Calculations on Mo interstitial in a-GeS2 (charge +2, mean over cells' lowest sites) with DFT (r2SCAN) (remark: this method missed its lab check; a learned potential made the glass; the guest binds to a flaw of the glass in some cells; charge or spin leaves the guest in some cells; an electronic state is unsure) yield a distance from Mo to its nearest atom of 2.31 Å.